{"formula": "CSi3", "sg": "P3m1", "case": "neutral point defect C_i, 36-atom cell", "xc": "AM05", "density of states within about 0.4 eV of the Fermi level [states/eV per atom]": 0.198}
{"formula": "Ni2PtIrSi4", "sg": "Pm", "xc": "r2SCAN+rVV10", "density of states within about 0.4 eV of the Fermi level [states/eV per atom]": 0.275}
{"formula": "ordered WGe0.5Si1.5", "sg": "Cm", "case": "point defect Ga_Ge, 25% Ga", "xc": "DFT (LDA)", "density of states within about 0.4 eV of the Fermi level [states/eV per atom]": 0.212}
{"formula": "metallic silver (Ag)", "xc": "DFT (LDA)", "remark": "doubtful", "density of states within about 0.4 eV of the Fermi level [states/eV per atom]": 0.306}
{"formula": "MoReS2Se2", "sg": "C2/m", "xc": "DFT-PBEsol", "density of states within about 0.4 eV of the Fermi level [states/eV per atom]": 0.394}
{"formula": "W2NbS4Se2", "sg": "Cm", "case": "point defect I_S (site 3 of 4), 1 in 12", "xc": "r2SCAN+D3(BJ)", "density of states within about 0.4 eV of the Fermi level [states/eV per atom]": 0.217}
{"formula": "HfZr3N4", "sg": "P-3m1", "xc": "DFT-PBE", "density of states within about 0.4 eV of the Fermi level [states/eV per atom]": 0.255}
{"formula": "Hf3WSe8", "sg": "Pmm2", "case": "point defect P_Se (site 2 of 4), 1 in 16", "xc": "PBE+D3(BJ)", "density of states within about 0.4 eV of the Fermi level [states/eV per atom]": 0.412}
{"formula": "Ta2Ti2Si3Ge", "sg": "Pm", "xc": "DFT-PBE", "density of states within about 0.4 eV of the Fermi level [states/eV per atom]": 0.615}
{"formula": "VTa2N3", "sg": "P3", "case": "point defect Ti_Ta (site 2 of 4), 8.33% Ti", "xc": "DFT-r2SCAN", "density of states within about 0.4 eV of the Fermi level [states/eV per atom]": 0.151}
{"formula": "dicopper antimonide (Cu2Sb)", "sg": "P4/nmm", "case": "point defect Fe_Cu (12-fold site), 1 in 16", "xc": "DFT-PBEsol", "density of states within about 0.4 eV of the Fermi level [states/eV per atom]": 0.368, "spin polarisation near the Fermi level [%]": -14.79, "largest spin moment on one atom [μB]": 1.866}
{"formula": "Al2CoFe", "sg": "Fm-3m", "xc": "DFT-PBE", "remark": "doubtful", "density of states within about 0.4 eV of the Fermi level [states/eV per atom]": 0.718}
{"formula": "ordered Sn0.125Ge0.625Si0.25", "sg": "P3m1", "xc": "AM05", "density of states within about 0.4 eV of the Fermi level [states/eV per atom]": 0.068}
{"formula": "Si2GeC", "sg": "P3m1", "xc": "DFT-PBEsol", "density of states within about 0.4 eV of the Fermi level [states/eV per atom]": 0.241}
{"formula": "Al2Ni4CoSi3", "sg": "Amm2", "xc": "DFT-PBEsol", "density of states within about 0.4 eV of the Fermi level [states/eV per atom]": 0.392}
{"formula": "FePtNi", "sg": "P3m1", "case": "under -1% of biaxial strain in the (0001) plane", "xc": "DFT-PBE", "density of states within about 0.4 eV of the Fermi level [states/eV per atom]": 0.950, "spin polarisation near the Fermi level [%]": -52.77, "largest spin moment on one atom [μB]": 2.807}
{"formula": "Nb2TaN3", "sg": "P-6m2", "case": "neutral point defect V_Ta, 24-atom cell", "xc": "DFT-PBEsol", "density of states within about 0.4 eV of the Fermi level [states/eV per atom]": 0.278}
{"formula": "AgAu2Pd", "sg": "P2/m", "xc": "revPBE", "density of states within about 0.4 eV of the Fermi level [states/eV per atom]": 0.320}
{"formula": "NbTi2HfN4", "sg": "P3m1", "xc": "WC", "density of states within about 0.4 eV of the Fermi level [states/eV per atom]": 0.395}
{"formula": "Ir2CoPdSi8", "sg": "Cmmm", "case": "point defect Cu_Ir, 1 in 4", "xc": "DFT (LDA)", "density of states within about 0.4 eV of the Fermi level [states/eV per atom]": 0.229}
{"formula": "V10B4PbSi", "sg": "I422", "xc": "LAK", "density of states within about 0.4 eV of the Fermi level [states/eV per atom]": 0.436}
{"formula": "WC-type TaC", "sg": "P-6m2", "xc": "DFT-PBEsol", "density of states within about 0.4 eV of the Fermi level [states/eV per atom]": 0.743, "highest zone-centre vibration of the computed cell [cm⁻¹]": 529.9}
{"formula": "Ni4GeSi3", "sg": "Pmm2", "xc": "DFT-PBEsol", "density of states within about 0.4 eV of the Fermi level [states/eV per atom]": 0.314}
{"formula": "β-Sn", "sg": "I41/amd", "xc": "DFT-PBE", "density of states within about 0.4 eV of the Fermi level [states/eV per atom]": 0.499}